DFT results

Task: estimate the G₀W₀@r2SCAN result for F9 Pb1 Sb1 (C2/c, no. 15).
Answer: calculated QP gap at the G0W0 level 3.89 eV

Task: estimate the r2SCAN result for 2H-cuprous aluminate (P63/mmc, no. 194).
Answer: calculated density 5.14 g/cc, E_hull (compound itself excluded from the hull) -29 meV/atom and energy of cohesion 5.58 eV atom⁻¹
In experiments on CuAlO2 (rhombohedral, R-3m), the density is 5.104 g/cm³ (X-ray).

Task: estimate the PBE result for Al1 Ge1 Y2 (Amm2, no. 38).
Answer: calculated density 4.81 g/cc, E_hull (compound itself excluded from the hull) 13 meV/atom, energy of cohesion 4.62 eV atom⁻¹ and N(E_F) 0.70 per eV per atom

Task: estimate the r2SCAN result for dilithium molybdate (Fd-3m, no. 227).
Answer: clamped-ion permittivity ε_∞ computed with the r2SCAN functional 3.30

Task: estimate the r2SCAN+rVV10 result for Ru2 Si2 Th1 (I4/mmm, no. 139).
Answer: E_form -1.0 eV atom⁻¹

Task: estimate the r2SCAN+rVV10 result for the (101) Be1 F3 In1 surface (Pbca, no. 61).
Answer: surface energy σ 0.3 J m⁻²

Task: estimate the r2SCAN result for Ag2 O7 Sb1 Te1 (Imma, no. 74).
Answer: calculated density 6.96 g/cc, E_hull (compound itself excluded from the hull) 45 meV/atom, energy of cohesion 3.64 eV atom⁻¹ and N(E_F) 0.14 per eV per atom

Task: estimate the r2SCAN result for the (112) P1 Pb1 Pt5 surface (P4/mmm, no. 123).
Answer: workfunction 4.8 eV